{"compound": "orthorhombic LaGaO3", "space_group": "No. 62", "method": "r²SCAN (on a learned potential's structures, which DFT didn't relax again where its forces were small, with any size correction from that potential's own relaxations)", "remark": "here with no correction for the supercell's size", "activation energy for oxygen migration by the vacancy mechanism along the most favourable path [eV]": 0.31}
{"compound": "SnGeO4", "space_group": "P21/c", "system": "ion: O, by: vacancy, directions: 1", "method": "r²SCAN (on a learned potential's structures, which DFT didn't relax again where its forces were small, with any size correction from that potential's own relaxations)", "activation energy for oxygen migration by the vacancy mechanism along the most favourable path [eV]": 0.71}
{"compound": "Sr2GdCu3O7", "space_group": "No. 47", "method": "r²SCAN+U (on a learned potential's structures, which DFT didn't relax again where its forces were small, with any size correction from that potential's own relaxations)", "activation energy for oxygen migration by the vacancy mechanism along the most favourable path [eV]": 0.32}